Simulation summary

At the r²SCAN+rVV10 level, an F atom (bonded to W, and to 2 Hf of the surface; one of 2 alike) of intact adsorbed WF6 on bare monoclinic HfO2(001) (coverage 0.95 per nm²) (remark: the surface is metastable, as it has a lower form; at best metastable, as a reacted form is lower; a bond of the surface opens) shows a length of the F–W bond of 2.12 angstrom, a shortest F–Hf bond length to the surface of 2.36 angstrom, a maximum bond length r_max(F–Hf_surf) of 2.37 angstrom and a height z (z = 0 at the top heavy atom of the adsorbate-free surface) of 0.5 angstrom.